Calculated properties

crystal  space group  system  functional  remark  result
monoclinic gallium(III) oxide  -  K_Ga, Wyckoff position 4i, 6-fold coordinated by O, average bond length 2.00 Å  HSE  a lower state may be missing; the host's gap may be too narrow  E(−2/−1) - E_VBM 1.61 eV; E_CBM - E(−2/−1) 2.61 eV
zinc-blende aluminum antimonide  -  N_Sb  G0W0@r2SCAN + r2SCAN+rVV10 relaxation energies  spin-orbit coupling matters here, and is left out; not converged with the cell's size; not checked against measurements  E(−1/0) - E_VBM 1.47 eV
wurtzite GaN  P63mc  interstitial O  DD-RSH-CAM  a lower state may be missing; this method missed its lab check  E(0/+1) - E_VBM 1.62 eV; E_CBM - E(0/+1) 2.02 eV; E(−2/0) - E_VBM 3.19 eV; E_CBM - E(−2/0) 0.44 eV
In_Ga in free-standing monolayer GaSe  -  -  HSE  the defect holds the carrier little better than the perfect sheet does; the carrier is lower when delocalised; such values missed their lab check  E(−1/0) - E_VBM 3.23 eV; E_CBM - E(−1/0) -0.38 eV; defect level ε(0/-1) with respect to the vacuum level -3.08 eV
α-quartz silicon dioxide  P3221, trigonal  Ce_Si  r2SCAN with HSE06 band edges  less sure for a partly filled d or f shell; a charge may not be stable; an unsure finite-size correction; the carriers may be the host's own; the host's gap may be too narrow; not checked against measurements  E(+1/+2) - E_VBM 0.22 eV; E_CBM - E(+1/+2) 7.57 eV
N_O in amorphous In-Ga-Zn-O (In:Ga:Zn = 10:1:1)  -  site: O, original coordination: 4 In (2.15, 2.15, 2.21, 2.21 Å)  HSE  a learned potential made the glass; not checked against measurements, and a related check on crystals missed; one site in one model  E(−1/+1) - E_VBM 1.08 eV
C substitutional at the Se site of freestanding single-layer 1T-PtSe2  -  -  rev-vdW-DF2  such values missed their lab check  E(0/+1) - E_VBM -0.24 eV; E_CBM - E(0/+1) 1.55 eV; defect level ε(+1/0) with respect to the vacuum level -6.10 eV; E(−1/0) - E_VBM 1.56 eV; E_CBM - E(−1/0) -0.25 eV; defect level ε(0/-1) with respect to the vacuum level -4.30 eV
cubic indium(III) phosphide  F-43m, cubic  H_i  HSE  -  E(−1/+1) - E_VBM 1.30 eV; E_CBM - E(−1/+1) 0.12 eV
β-MoSi2  P6222  F on Si's site  r2SCAN with HSE06 band edges + a hydrogenic model with r2SCAN's band mass  an unsure finite-size correction; a charge may not be stable; a less sure level; this method missed its lab check  E(−3/−2) - E_VBM 0.02 eV; E_CBM - E(−3/−2) 0.52 eV
zircon-type hafnium orthosilicate  -  V_Hf, charge-state-specific ground-state geometry  HSE  not checked against measurements  E(−2/0) - E_VBM 1.77 eV; d(E_T − E_V)/dp, 0/-2 level 13 meV/GPa; pressure coefficient of the energy separation from the (0/-2) level up to the CBM 12 meV/GPa
osmium atom replacing molybdenum in a free-standing 2H-MoTe2 monolayer  -  -  rev-vdW-DF2  such values missed their lab check  E(−1/0) - E_VBM 1.20 eV; E_CBM - E(−1/0) -0.09 eV; defect level ε(0/-1) with respect to the vacuum level -3.88 eV
beta-silicon nitride  -  Ge_N, charge-state-specific ground-state geometry  DD-r2SCAN  its two charges lie on unlike sites or axes; not checked against measurements  E(+1/+3) - E_VBM 1.01 eV; d(E_T − E_V)/dp, +3/+1 level 39 meV/GPa; pressure coefficient of the energy separation from the (+3/+1) level up to the CBM -25 meV/GPa
4H-silicon carbide  P63mc, hexagonal  V_C, k configuration on the C sublattice, M(q = -1) = 1 μ_B, M(q = -2) = 0 μ_B  r²SCAN  one charge is never the lowest (negative U); this level is far from its measurements; this method missed its lab check  E(−2/−1) - E_VBM 2.35 eV; E_CBM - E(−2/−1) 0.26 eV
S_Ge substitutional impurity in free-standing monolayer GeS with a puckered honeycomb lattice  -  -  rev-vdW-DF2  the same atoms are lower as another defect; one charge is never the lowest in HSE06 (negative U); such values missed their lab check  E(−1/0) - E_VBM 1.00 eV; E_CBM - E(−1/0) 0.66 eV; defect level ε(0/-1) with respect to the vacuum level -4.16 eV
tetragonal hafnia  -  As_O  HSE  an unsure finite-size correction; the host's gap may be too narrow; not checked against measurements  E(+5/+7) - E_VBM 3.23 eV; E_CBM - E(+5/+7) 3.08 eV
CuAu-I ordered InGaAs2  P-4m2, tetragonal  H_i-V_In associate, chemically ordered alloy, most stable configuration at every charge state  DD-r2SCAN  not checked against measurements  E(−2/−1) - E_VBM 0.45 eV; d(E_T − E_V)/dp, -1/-2 level 4 meV/GPa; pressure coefficient of the energy separation from the (-1/-2) level up to the CBM 96 meV/GPa
wurtzite aluminum nitride  -  V_Al-Y_Al associate, total spin moment of 2 μB in the +1 charge state and 3 μB in the 0 charge state, with a metastable structure in the +1 charge state  HISS  the same atoms are lower as another defect; may be a broken-symmetry spin state; the spin is unsure; this method missed its lab check  E(0/+1) - E_VBM 1.38 eV; E_CBM - E(0/+1) 5.24 eV
cubic diamond (carbon)  -  Nb_C  DD-RSH-CAM  less sure for a partly filled d or f shell  E(0/+1) - E_VBM 2.63 eV; E_CBM - E(0/+1) 2.93 eV
PZT 50/50 (Pb2ZrTiO6)  R3m, rhombohedral  Mo_Zr  DD-RSH-CAM  less sure for a partly filled d or f shell; a charge may not be stable  E(0/+1) - E_VBM 2.61 eV; E_CBM - E(0/+1) 1.78 eV; E(−1/0) - E_VBM 2.63 eV; E_CBM - E(−1/0) 1.76 eV
cristobalite-like germanium diselenide  I-42d, tetragonal  Ti_Ge  HSE  less sure for a partly filled d or f shell; a charge may not be stable; the host's gap may be too narrow; this method missed its lab check  E(−2/−1) - E_VBM 2.19 eV; E_CBM - E(−2/−1) 0.28 eV
ferroelectric orthorhombic zirconium dioxide  -  Mn_i  DD-RSH-CAM  a lower state may be missing; less sure for a partly filled d or f shell; this method missed its lab check  E(+3/+4) - E_VBM 2.05 eV; E_CBM - E(+3/+4) 4.42 eV; E(+2/+3) - E_VBM 2.88 eV; E_CBM - E(+2/+3) 3.59 eV; E(+1/+2) - E_VBM 5.00 eV; E_CBM - E(+1/+2) 1.47 eV
zinc-blende ZnSe  -  O_i  DD-RSH-CAM  a lower state may be missing; this method missed its lab check  E(−2/0) - E_VBM 1.96 eV; E_CBM - E(−2/0) 1.12 eV
C substitutional at the S site of freestanding single-layer 1T-PtS2  -  -  HSE  such values missed their lab check  E(0/+1) - E_VBM -0.10 eV; E_CBM - E(0/+1) 2.79 eV; defect level ε(+1/0) with respect to the vacuum level -7.12 eV; E(−1/0) - E_VBM 2.30 eV; E_CBM - E(−1/0) 0.39 eV; defect level ε(0/-1) with respect to the vacuum level -4.72 eV
zinc-blende gallium(III) arsenide  -  V_Ga-V_As associate, charge-state-specific ground-state geometry  HSE  -  E(0/+1) - E_VBM 0.11 eV; d(E_T − E_V)/dp, +1/0 level -23 meV/GPa; pressure coefficient of the energy separation from the (+1/0) level up to the CBM 140 meV/GPa